Compound & Symmetry & System & Method & Result & experiment \\
\hline
HBO2 (metaboric acid) & P2_12_12_1, orthorhombic & - & r2SCAN & crystal density 2.64 g/cc; decomposition energy (negative if stable) 41 meV atom⁻¹; cohesive energy (E_coh) 5.52 eV atom⁻¹ & HBO2 (cubic, P-43n): density 2.486 g/cm³ (298 K) \\
Sc3NiAl5 & P-62m, hexagonal & - & r2SCAN & magnetic moment per atom 0.00 μB per atom & - \\
ScBeAl & R-3m, rhombohedral & - & PBE & magnetic moment per atom 0.00 μB per atom & - \\
CrTaCl7 & P42/mmc & - & r²SCAN+rVV10 & calculated VBM–CBM gap 0.00 eV & - \\
Bi4Al3I13 & Cm, monoclinic & - & r²SCAN+D4 & ΔH_f -0.55 eV atom⁻¹ & - \\
La3FeBi3Sb3 & C2 & - & the learned potential PET-OMATPES, at its own relaxed structure and not DFT's & mean atomic volume of the MLFF-optimized structure 30.75 Å^3/atom; formation energy ΔE_f with structures relaxed and evaluated by a machine-learned interatomic potential -0.809 eV atom⁻¹; machine-learned force field energy above the hull of competing phases at MLFF-optimised geometries 109 meV atom⁻¹ & - \\
DyMg7 & Pmmn, orthorhombic & - & PBE & crystal density 2.88 g/cc; decomposition energy (negative if stable) 0 meV atom⁻¹; electronic density of states at the Fermi level N(E_F) 0.48 per eV per atom & - \\
Ac2TlSb4 & P-4m2, tetragonal & - & r²SCAN+rVV10 & cell volume per atom 33.4 Å^3/atom & - \\
NaSi6 & Cmcm, orthorhombic & - & r2SCAN & crystal density 2.39 g/cc; decomposition energy (negative if stable) 63 meV atom⁻¹; cohesive energy (E_coh) 4.11 eV atom⁻¹; electronic density of states at the Fermi level N(E_F) 0.26 per eV per atom & density 2.395 g/cm³ \\
TlHgF3 & R3c & - & HSE06 & calculated VBM–CBM gap 3.88 eV & - \\
ScHfN2Cl & P3m1, trigonal & - & r²SCAN+rVV10 & crystal density 6.34 g/cc; cohesive energy (E_coh) 6.48 eV atom⁻¹ & - \\
RbNi3Pt2Al4 & R-3m, rhombohedral & - & r2SCAN & bulk modulus 72 GPa & - \\
LiPO2F2 (lithium difluorophosphate) & P-42_1m, tetragonal & - & r2SCAN & crystal density 2.26 g/cc; decomposition energy (negative if stable) 2 meV atom⁻¹; cohesive energy (E_coh) 4.73 eV atom⁻¹ & - \\
Co3Ni2Pt & P-62m, hexagonal & double counting: fixed, kelvin: 600 & PBEsol+DMFT at 600 K with a fixed double counting, paramagnetic & charge gap of the paramagnetic DMFT solution 0.0 eV; DMFT quasiparticle mass enhancement m*/m_b 2.5; electronic specific heat coefficient γ per formula unit from dynamical mean-field theory 135.2 mJ/(mol K²); largest persistent on-site moment along one axis in the paramagnetic DMFT solution 1.1 Bohr magnetons; largest single-axis instantaneous local moment from dynamical mean-field theory 1.73 Bohr magnetons & - \\
Ni3Co3S8 & R-3m, rhombohedral & - & r2SCAN & cell volume per atom 15.2 Å^3/atom & - \\
Al2HfSe4 & P3m1, trigonal & - & r2SCAN & cell volume per atom 26.6 Å^3/atom & - \\